B20 RhGe | SevenNet-l3i5 (machine-learned potential) | energy relative to the Pnma structure: 36.78 meV/atom